compound & space group & case & theory & computed band-gap energy [eV] \\
\hline
CaTiZnGa & #216 & at the lattice parameters of CaScZnGa & TPSS & 0.00 \\